DFT results

Crystal & Space group & Method & Input longitudinal modulus for the AMSET calculation [GPa] \\
\hline
SrCa(O2)2 & C2 & strained cells' stresses (r²SCAN) & 138 \\
cerussite (PbCO3) & Pnma & strained cells' stresses (r²SCAN+rVV10) & 102 \\